Computed values

LAK ΔSCF on r²SCAN geometries run on amorphous phase of In-Ga-Zn-O with 2:1:1 cation stoichiometry, O atom (of a hydroxyl; neighbours In at 2.20 Å (which has 5 O), Zn at 2.27 Å (4 O), In at 2.49 Å (6 O); H at 0.977 Å; 0.98 Å from the defect) at interstitial H (charge +1; as a hydroxyl; nearest metals Zn at 2.6 Å, In at 2.6 Å, In at 2.6 Å, Zn at 3.0 Å and Ga at 3.0 Å) (remark: a learned potential made the glass; without the cell's charged background, about 0.2 eV higher per unit of positive charge) finished: core-level O 1s binding-energy shift (relative to its element's mean in the defect-free film) = 1.68 eV